Calculated properties

According to ωB97M-V//PBE0-D3(BJ), the gas-phase reaction AlMe2Et → AlMe2 + Et (remark: not checked against measurements) has a BDE_298 of 330.5 kJ/mol, a ΔG (298 K, 1 bar) of 282 kJ/mol, a ΔG (500 K, 1 bar) of 248 kJ/mol and a ΔG (700 K, 1 bar) of 214 kJ/mol.

According to PBE0-D3(BJ), the gas-phase reaction Hf(NMe2)2(OH)2 → Hf(NMe2)(OH)2 + NMe2 (remark: not checked against measurements) has a BDE_298 of 358.1 kJ/mol and an entropy of reaction at 298 K and 1 bar of 171 J/(mol K).

According to r²SCAN-D4//PBE0-D3(BJ), the gas-phase reaction La(acnac)3 → La(acnac)2 + acnac (acnac: 4-methylamino-3-penten-2-onato) (remark: not checked against measurements; the functionals disagree widely) has a BDE_298 of 422.3 kJ/mol.

At the ωB97M(2)//PBE0-D3(BJ) level, the gas-phase reaction RhCp(CO)(thf) → RhCp(thf) + CO (thf: tetrahydrofuran) (remark: not checked against measurements) shows a BDE_298 of 227.2 kJ/mol.

According to r²SCAN-D4//PBE0-D3(BJ), the gas-phase reaction ZnH(OEt) → ZnH + OEt (remark: not checked against measurements) has a BDE_298 of 345.3 kJ/mol.

According to ωB97M-V//PBE0-D3(BJ), the gas-phase reaction WCl5(NCO) → WCl5 + NCO (remark: not checked against measurements; spin-orbit coupling is treated only roughly) has a BDE_298 of 219.0 kJ/mol, a ΔG (298 K, 1 bar) of 166 kJ/mol, a ΔG (500 K, 1 bar) of 129 kJ/mol and a ΔG (700 K, 1 bar) of 93 kJ/mol.

According to ωB97M-V//PBE0-D3(BJ), the gas-phase reaction RhCp(CO)(OH2) → RhCp(OH2) + CO (remark: not checked against measurements; unsure, as CCSD(T) disagrees) has a BDE_298 of 185.5 kJ/mol, a ΔG (298 K, 1 bar) of 133 kJ/mol, a ΔG (500 K, 1 bar) of 97 kJ/mol and a ΔG (700 K, 1 bar) of 62 kJ/mol.

According to r²SCAN-D4//PBE0-D3(BJ), the gas-phase reaction ZrCl2(OiPr)2 → ZrCl2(OiPr) + OiPr (remark: not checked against measurements) has a BDE_298 of 470.5 kJ/mol.

At the r²SCAN-D4//PBE0-D3(BJ) level, the gas-phase reaction PH2Me → PH2 + Me shows a BDE_298 of 274.9 kJ/mol.

According to PBE0-D3(BJ), the gas-phase reaction Co(triaz)3 → Co(triaz)2 + triaz (triaz: 1,3-diisopropyltriazenido) (remark: not checked against measurements; the functionals disagree widely; a ground state's spin is unsure) has a BDE_298 of 170.1 kJ/mol and an entropy of reaction at 298 K and 1 bar of 318 J/(mol K).

According to ωB97M-V//PBE0-D3(BJ), the gas-phase reaction Mg(dmp)2 → Mg(dmp) + dmp (dmp: 3-dimethylaminopropyl) (remark: not checked against measurements) has a BDE_298 of 334.3 kJ/mol, a ΔG (298 K, 1 bar) of 268 kJ/mol, a ΔG (500 K, 1 bar) of 221 kJ/mol and a ΔG (700 K, 1 bar) of 175 kJ/mol.

According to ωB97M-V//PBE0-D3(BJ), the gas-phase reaction Zr(NMe2)4(OH2) → Zr(NMe2)4 + H2O (remark: not checked against measurements) has a BDE_298 of 31.9 kJ/mol, a ΔG (298 K, 1 bar) of -10 kJ/mol, a ΔG (500 K, 1 bar) of -38 kJ/mol and a ΔG (700 K, 1 bar) of -65 kJ/mol.

According to r²SCAN-D4//PBE0-D3(BJ), the gas-phase reaction Rh(MeCp)(C4H6) → Rh(C4H6) + MeCp (C4H6: butadiene) (remark: not checked against measurements) has a BDE_298 of 424.7 kJ/mol.

According to CCSD(T)//PBE0-D3(BJ), the gas-phase reaction ReCp(CO)2(PH3) → ReCp(CO)2 + PH3 (remark: not checked against measurements) has a BDE_298 of 233.0 kJ/mol.

According to ωB97M(2)//PBE0-D3(BJ), the gas-phase reaction InCl3(NH2Me) → InCl3 + MeNH2 (remark: this method missed its lab check) has a BDE_298 of 138.4 kJ/mol.

At the PBE0-D3(BJ) level, the gas-phase reaction GeCl3(hfac) → GeCl3 + hfac (hfac: hexafluoroacetylacetonato) (remark: not checked against measurements) shows a BDE_298 of 272.4 kJ/mol and an entropy of reaction at 298 K and 1 bar of 206 J/(mol K).

At the ωB97M(2)//PBE0-D3(BJ) level, the gas-phase reaction RhI → Rh + I (remark: not checked against measurements; spin-orbit coupling is treated only roughly; a ground state's spin is unsure) shows a BDE_298 of 285.4 kJ/mol.

At the r²SCAN-D4//PBE0-D3(BJ) level, the gas-phase reaction Mg(nacnac)2 → Mg(nacnac) + nacnac (nacnac: N,N'-dimethyl-2,4-pentanediiminato) (remark: not checked against measurements) shows a BDE_298 of 444.6 kJ/mol.

According to PBE0-D3(BJ), the gas-phase reaction BiPhCl2 → BiCl2 + Ph (remark: not checked against measurements) has a BDE_298 of 240.2 kJ/mol and an entropy of reaction at 298 K and 1 bar of 176 J/(mol K).

At the PBE0-D3(BJ) level, the gas-phase reaction ScCp2(NH2) → ScCp2 + NH2 (remark: not checked against measurements) shows a BDE_298 of 376.1 kJ/mol and an entropy of reaction at 298 K and 1 bar of 172 J/(mol K).

At the ωB97M(2)//PBE0-D3(BJ) level, the gas-phase reaction W(NtBu)2Et2 → W(NtBu)2Et + Et shows a BDE_298 of 320.9 kJ/mol.

At the ωB97M(2)//PBE0-D3(BJ) level, the gas-phase reaction Ti(NEt2)(OMe)3 → Ti(OMe)3 + NEt2 (remark: not checked against measurements) shows a BDE_298 of 295.3 kJ/mol.